First-principles data

orthorhombic CuIr2B in No. 63 by r2SCAN => interband ε_2 at 3 eV 16, interband ε_2 at 5 eV 8.4